{"compound": "P63/mmc InGaO3(0001) on P-3m1 La2O3(0001)", "method": "r2SCAN+rVV10", "work of separation [J/m²]": 1.27, "shortest distance across [Å]": 1.83, "interface dipole [eV]": -0.520}